DFT results

Task: estimate the N12 result for Pt4Co4Si3Ge [Pm] (remark: doubtful: it includes the strain energy of another functional's geometry).
Answer: ΔH_f -0.58 eV atom⁻¹